Computed values

| compound | symmetry | case | functional | result |
|---|---|---|---|---|
| In5GaP6 | P-4m2, #115 | Ga_In× defect (site 3 of 3), 24-atom supercell | GGA-PBEsol | calculated widest gap near the Fermi level 0.619 eV; calculated gap between filled and empty levels 0.619 eV |
| Hf2ZrC3 | P-3m1, #164 | - | GGA-PBE | volume 12.7 Å³ per atom |